Simulation summary

the reaction SiH2OCH(CH2N(CH3)2)(CH3)* → SiHOCH(CH2N(CH3)2)(CH3)* + H* on Ni/Si-terminated NiSi(111) | harmonic transition-state theory on RPBE//rev-vdW-DF2 (remark: the barrier may be too low, as DFT didn't follow the whole path) | log10 of the forward rate constant in s⁻¹ (200 °C): 11.1 | log10 of the forward rate constant in s⁻¹ (300 °C): 11.5 | log10 of the forward rate constant in s⁻¹ (400 °C): 11.7
BuNH2 adsorbed on Si(100)-(2×1), with one H on each dimer atom, coverage 0.85 per nm², intact | ωB97M-V//r²SCAN+rVV10 (remark: not checked against measurements) | adsorption energy (negative if bound): -0.47 eV
polar orthorhombic (Pca21) HfO2 with Al on 6.25% of the cation sites and V on 6.25% of the cation sites, stress-free, one quasi-random Hf28Al2V2O64 cell | LDA (remark: not checked against measurements; uncertain, as one strain is very soft) | Hill bulk modulus: 205 GPa | Hill shear modulus: 102 GPa
wurtzite AlN co-doped with Mg (8.33% of cation sites) and Si (8.33% of cation sites), (0001) film at +2% biaxial strain, one quasi-random Al40Mg4Si4N48 cell | r²SCAN+rVV10 | mean Born effective charge of Al (perpendicular to c): 2.55 e | mean Born effective charge of Al (along c): 2.72 e | mean Born effective charge of Mg (perpendicular to c): 1.81 e | mean Born effective charge of Mg (along c): 1.98 e | mean Born effective charge of Si (perpendicular to c): 3.09 e | mean Born effective charge of Si (along c): 3.24 e
gas-phase dissociative ionization e⁻ + TMDSO → CH3SiH(O)CH3⁺ (rearranged) + SiHMe2 + 2 e⁻, parent molecule: 1,1,3,3-tetramethyldisiloxane | B2GP-PLYP-D3(BJ)//ωB97X-D3(BJ) (remark: not checked against measurements) | thermochemical threshold energy at 0 K: 10.87 eV
a-Ga-Zn-O (cation ratio Ga:Zn = 1:2), metal atom (of those within 4 Å) whose 1s level changes most at interstitial H (charge +1) | r²SCAN ΔSCF (remark: not checked against measurements; a learned potential made the glass; without the cell's charged background, about 0.2 eV higher per unit of positive charge; most sites include a lasting rearrangement of the glass) | core-level Ga 2p binding-energy shift (relative to its element's mean in the defect-free film, mean over 5 sites where that is Ga): 0.12 eV | core-level Ga 2p binding-energy shift (relative to its element's mean in the defect-free film, lowest of 5 sites where that is Ga): -0.13 eV | core-level Ga 2p binding-energy shift (relative to its element's mean in the defect-free film, highest of 5 sites where that is Ga): 0.42 eV
water-solvated [TiO(C2F3O2)(OH)(H2O)3] complex, octahedral, singlet, ligand bound by 1 carboxyl O; ligand, in any protonation state: trifluoroacetate | B3LYP-D4/C-PCM with 12 explicit outer waters | mean bond length from Ti to the ligand's carboxyl O: 2.101 Å | mean bond length from Ti to oxo: 1.660 Å | mean bond length from Ti to hydroxide: 1.894 Å | mean bond length from Ti to water: 2.236 Å | number of hydrogen bonds donated to the outer waters: 6 | number of hydrogen bonds accepted from the outer waters: 4
one silver atom on an unsupported 1T-SnS2 monolayer with two sulfur vacancies, one on each side, at the closest possible distance, at the transition state for passing through | r²SCAN+rVV10 | distance from the sheet's mid-plane: 0.45 Å | Bader charge of Ag: 0.08 e | Hirshfeld moment of Ag: 0.00 μB | net spin moment: 1 μB | shortest Ag-S distance: 2.53 Å | shortest Ag-Sn distance: 2.59 Å
(111)Si/SiO2 structure, O atom (bonded to 2 Si at 1.61 to 1.65 Å with an angle of 152°; 4.2 Å from the defect's centre; 0.9 Å into the amorphous SiO2 from the interface) at interstitial H (charge -1; 0.6 Å into the amorphous SiO2 from the interface) in a stack | PBEsol ΔSCF on HSE06 geometries (remark: atoms' shifts narrowly missed their lab check; one small model of the interface; a lower structure may be missing) | core-level O 1s binding-energy shift (relative to the mean line inside the amorphous SiO2 without the defect): -1.33 eV | initial-state part of the O 1s shift (relative to the mean line inside the amorphous SiO2 without the defect): -0.28 eV | final-state (screening) part of the O 1s shift (relative to the mean line inside the amorphous SiO2 without the defect): -1.05 eV
c-[CH2CH2CH2CHCH] adsorbed on Mo3Si(110) with Si termination | rev-vdW-DF2 (remark: this method missed its lab check) | adsorption energy (negative if bound): -0.87 eV | formation energy (against CH4(g) and H2(g)): 3.94 eV
InMe3 adsorbed on Si0.5Ge0.5(100)-(2×1), with one H on each dimer atom, coverage 0.82 per nm², reacted: split into InCH3 (on Ge) and 2 × CH3 (on Si), 2 In-C bonds opened | HSE06-D3//r²SCAN+rVV10 (remark: not checked against measurements; one random arrangement of the alloy; other products may be lower) | reactive adsorption energy from the gas (negative if exothermic): -1.06 eV
gas-phase dissociation W(O)Me → WO + CH3 | r²SCAN-D4//ωB97X-D3(BJ) (remark: not checked against measurements; a ground state's spin is unsure) | bond dissociation energy at 0 K: 3.00 eV
one Zr adatom on free-standing monolayer 1H-MoS2 with a 21.8° pentagon-heptagon tilt boundary containing S-S bonds, where it lands | r²SCAN+rVV10 | Bader charge of Zr: 1.80 e | Hirshfeld moment of Zr: 0.06 μB | net spin moment: 2 μB | shortest Zr-S distance: 2.37 Å | shortest Zr-Mo distance: 3.03 Å
glassy HfSiO4, reaction Hf-O + NH3 → Hf-NH2 + H-O of one molecule with one Hf-O bond, at one 2.07 Å bond picked as typical, with the attacked Hf bonded to 6 O, and the leaving O to 1 Si and 2 Hf at angles of 100° and 141° to the bond | rev-vdW-DF2 on r²SCAN+rVV10 geometries (remark: not checked against measurements; a learned potential made the glass; the search is unsure in glasses with a metal) | energy of the molecule beside the bond before it reacts (relative to the free gas and the empty glass): -0.24 eV
non-crystalline Ga2O3, O atom (neighbours Ga at 1.82 Å (which has 4 O), Ga at 1.88 Å (5 O), Ga at 1.97 Å (6 O)), defect-free, quenched sample 2 | LAK ΔSCF on r²SCAN geometries (remark: not checked against measurements; a learned potential made the glass) | core-level O 1s binding-energy shift (relative to its element's mean in the defect-free film): 0.16 eV
aqueous half-reaction [Cu(C3H4N2)(H2O)4]²⁺ + e⁻ ⇌ [Cu(C3H4N2)(H2O)2]⁺ + 2 H2O, ligand, in any protonation state: imidazole | PBE0-D3(BJ)/SMD//B3LYP-D4 with no outer waters and a literature proton hydration energy (remark: the same calculation in ωB97M-V/SMD missed its lab check; the method's mean absolute error on like measurements is 0.38 V) | standard reduction potential vs SHE: 0.64 V
the gas-phase reaction Zr(N(CH3)2)4 + cyclo[NHSiH2NHSiH2] → Zr(NHSiH2NHSiH2N(CH3)2)(N(CH3)2)3, second reactant: a molecular model of a silazane ring of two Si; surface modeled: silicon nitride | transition-state theory with Eckart tunneling on r²SCAN-D4//ωB97X-D3(BJ) (remark: not checked against measurements; a structure keeps a stray imaginary mode; overstated, as the saddle lies below the reactants) | log10 of the rate constant in cm³ molecule⁻¹ s⁻¹ (100 °C, high-pressure limit): -9.6 | log10 of the rate constant in cm³ molecule⁻¹ s⁻¹ (200 °C, high-pressure limit): -10.4 | log10 of the rate constant in cm³ molecule⁻¹ s⁻¹ (300 °C, high-pressure limit): -11.4 | log10 of the rate constant in cm³ molecule⁻¹ s⁻¹ (400 °C, high-pressure limit): -12.1
gaseous tris(acetylacetonato)rhodium (Rh(acac)3), C atom (bonded to O and 2 C; one of 6 alike), isolated molecule | HSE06 ΔSCF on r²SCAN+rVV10 geometries (remark: its lab check passed, but lacked some of these elements) | core-level C 1s binding energy (from the vacuum level, calibrated to one measured line): 292.01 eV | core-level C 1s binding-energy shift (relative to C bonded to 4 H in gaseous CH4): 1.17 eV
alpha-Al2O3 (R-3c), C on Al's site, charge -1 | r2SCAN (remark: such values missed their lab check, which had only other elements) | initial-state Al 2p binding-energy shift from the perfect crystal (one atom 2.8 Å from the defect's centre): -0.25 eV | initial-state Al 2p binding-energy shift from the perfect crystal (mean over 3 atoms 2.9 Å from the defect's centre): -0.35 eV | initial-state Al 2p binding-energy shift from the perfect crystal (one atom 3.0 Å from the defect's centre): -0.10 eV | initial-state Al 2p binding-energy shift from the perfect crystal (one atom 3.2 Å from the defect's centre): -1.19 eV | initial-state Al 2p binding-energy shift from the perfect crystal (one atom 4.0 Å from the defect's centre): -0.79 eV
aqueous conversion of [In(C2H3N3)(H2O)5]³⁺ (octahedral, singlet, ligand bound by 1 ring N, protonated at ring N) to [In(C2H3N3)(H2O)6]³⁺ (pentagonal bipyramidal, singlet, ligand bound by 1 ring N, protonated at ring N), balanced by liquid water; ligand, in any protonation state: 1,2,4-triazole | r²SCAN-D4/SMD//B3LYP-D4 with no outer waters (remark: not checked against measurements) | standard Gibbs energy change at 25 °C: 7.3 kJ/mol
gas-phase reaction B(OMe)3 + HF → BF(OMe)2 + MeOH | CCSD(T)//PBE0-D3(BJ) (remark: not checked against measurements; the barrier from the reactants' complex may be much higher) | activation enthalpy at 298 K (one step, from separated reactants): 75.5 kJ/mol
amorphous In3GaZn2O8 with an amorphous HfO2 overlayer, In atom (bonded to 6 O at 2.10 to 2.30 Å; 2.4 Å into the amorphous In3GaZn2O8 from the interface) in a stack | HSE06 (remark: one small model of the interface) | intrinsic-atomic-orbital (IAO) charge of In (ground state): 1.16 e
hydroxylated α-cristobalite SiO2(101) (single silanols, 4.9 OH/nm²), surface O atom (bonded to Si, and to Hf of the adsorbate; 0.3 Å below the adsorbate-free surface's top heavy atom) beside the adsorbed product of the step O-HfCl3* + glycol → O-HfCl2(OCH2CH2OH)* + HCl (earlier: HfCl4 binds at O-H and loses Cl as HCl), coverage 0.61 per nm² | r²SCAN ΔSCF on r²SCAN+rVV10 geometries (remark: its lab check passed, but had no case like this; the product may have lower forms) | core-level O 1s binding energy (from the vacuum level of the adsorbate-free surface, calibrated to one measured line): 537.05 eV | core-level O 1s binding-energy shift (relative to the substrate's own line): -0.92 eV | initial-state part of the O 1s shift (relative to the substrate's own line): -0.28 eV | final-state (screening) part of the O 1s shift (relative to the substrate's own line): -0.64 eV
Co2YSi2 (I4/mmm), (100) top surface, current along [010], single crystal with fully diffuse surfaces | r²SCAN + a Boltzmann size-effect model (remark: not checked against measurements; its bulk resistivity comes from a calculation that missed its lab check) | thin-film resistivity at 295 K (5 nm thick): 33.7 μΩ cm | thin-film resistivity at 295 K (10 nm thick): 25.5 μΩ cm | thin-film resistivity at 295 K (20 nm thick): 20.9 μΩ cm